Within GGA-PBEsol, ScZr3N4 (space group No. 221) is found to have a bulk modulus of 258 GPa.
Mn5Co3 (space group No. 65) was studied in r²SCAN, where its volume equals 12.2 Å³ per atom.
BaSn3O4 (space group No. 190) was studied in r2SCAN+rVV10, where its bulk modulus equals 45 GPa.
SnSiO4 (space group I-4) was studied in r²SCAN, where its formation energy equals -2.21 eV per atom.
Within DFT-LDA, magnesium metaborate (space group No. 15) is found to have a calculated least direct gap of 7.22 eV.
Within r2SCAN, from the optical spectrum, Pd5Te (space group No. 12) is found to have a plasma energy of the free electrons of 3.57 eV.
Within r2SCAN+rVV10, PrScS3 (space group No. 62) (remark: 4f moments left out) is found to have a magnetic moment of 0.00 μB per atom.
MgAlCrO4 spinel (space group No. 74) was studied in r2SCAN+U (remark: without scattering by spins), where its lattice thermal conductivity along a at 600 K by the Boltzmann equation in r2SCAN+U equals 16.27 W/(m K), its lattice thermal conductivity along b at 600 K by the Boltzmann equation in r2SCAN+U equals 18.14 W/(m K), its lattice thermal conductivity along c at 600 K by the Boltzmann equation in r2SCAN+U equals 17.95 W/(m K), its lattice thermal conductivity in its best direction at 600 K by the Boltzmann equation in r2SCAN+U equals 18.14 W/(m K) and its mean lattice thermal conductivity with one isotope of each element at 600 K by the Boltzmann equation in r2SCAN+U equals 17.57 W/(m K).
zinc-blende MgSe (space group F-43m) was studied in HSE, where its calculated least direct gap equals 3.64 eV and its calculated band gap with spin-orbit coupling equals 3.50 eV. Experiment gives MgSe (F-43m) a band gap of 4.05 eV (zinc blende, 300 K) and a band gap of 4.0 eV (zincblende).
Within phonons at Γ and the response to a field (r2SCAN), Ag2MgGeSe4 (space group No. 82) is found to have a static permittivity, as AMSET was given it of 9.7 and a polar phonon's effective energy of 21 meV.
LiTm2Rh3 (space group No. 164) was studied in r2SCAN, from the optical spectrum, where its plasma energy of the free electrons equals 4.14 eV.
Within r²SCAN, VMo2C2 (space group No. 166) is found to have a volume of 11.0 Å³ per atom.
Within r²SCAN, Sc2MgSi2 (space group No. 127) is found to have a magnetic moment of 0.00 μB per atom.
Cu6Zn3As4S12 (space group No. 1) was studied in HSE, where its calculated least direct gap equals 1.77 eV and its calculated band gap with spin-orbit coupling equals 1.75 eV.
Cd4In2O7 (space group No. 194) was studied in r²SCAN, where its shear modulus equals 24 GPa and its Young's modulus equals 67 GPa.
Within r²SCAN, YCBr (space group No. 12) is found to have a width of the clear window above the lowest plasmon of 0.10 eV, a width of the hyperbolic range of photon energy of 2.11 eV, a chroma C* of 16, a lightness L* of 63, a redness a* of 2 and a yellowness b* of 16.